Task: estimate the HSE12s result for a (0 0 1) slab of monoclinic Tl6SePo2 (C2/m) (film thickness 8.2 Å) (remark: doubtful: this k-mesh is coarse for a metal).
Answer: ionization potential 4.3 eV

Q: What does GGA-PBEsol give for an isolated sheet of SnPt2Se6?
A: The ionization potential is 5.8 eV.

Q: What does HSE give for the (11-20) surface of Ca2NCl (P63/mmc) (3.6 Å film)?
A: The ionization potential is 3.3 eV.

Task: estimate the r²SCAN result for the (100) surface of MgCd2SSe2 (Cmc21) (12.6 Å film).
Answer: ionization potential 6.5 eV

Q: What does SCAN+rVV10 give for a (0 1 0) slab of orthorhombic RbTlAu2I4 (I222) (film thickness 12.8 Å)?
A: The ionization potential is 6.0 eV.

Q: What does HSE06+D3(BJ) give for an isolated sheet of monoclinic ordered Hf0.5Zr0.5SeTe (Pm) (4-layer stack) (remark: doubtful: this k-mesh is coarse for a metal)?
A: The ionization potential is 5.1 eV.

Q: What does GGA-PBEsol give for a (1 0 0) slab of tetragonal Li2EuGeS4 (I-42m) (film thickness 16.2 Å)?
A: The ionization potential is 4.5 eV.

Q: What does GGA-PBEsol give for a (0 1 0) slab of monoclinic ordered Ga0.75Al0.25As0.5Sb0.5 (Cm) (film thickness 4.2 Å)?
A: The ionization potential is 5.1 eV.